With r²SCAN+rVV10, we obtain for amorphous Sb11Se89 an average BEC of Sb of 2.39 e and an average BEC of Se of -0.29 e.